## bare Cu(111) vs. a-SiO2 (4.1 OH/nm²), initial uptake of bis(cyclopentadienyl)cobalt after the inhibitor (dimethylamino)trimethylsilane (100 Pa; a full layer wherever it stays), 10 Pa precursor partial pressure
transition-state theory on r²SCAN+rVV10 (no better than guessing on published processes) results
remark: this method missed its lab check on sticking probabilities; first steps on ideal surfaces, not a film's selectivity; one patch of a glass that a learned potential made; the slab has a lower form; this approach missed its lab check on selectivity; uptake on Cu(111) may be too high; uptake on SiO2 is rough
log10 of the Cu(111)/SiO2 uptake rate ratio at 150 °C: 30.5
log10 of the Cu(111)/SiO2 uptake rate ratio at 250 °C: 24.6